{"formula": "Al13C14WZr28", "sg": "P-6", "xc": "r²SCAN", "volume per atom [Å3/atom]": 17.3}